[r²SCAN-D4//ωB97X-D3(BJ)] dissociation of an isolated Si(CF3)F molecule into Si(CF3) and F⁻ upon capture of a free electron (remark: not checked against measurements): minimum energy thermochemically required for the reaction at 0 K = 2.86 eV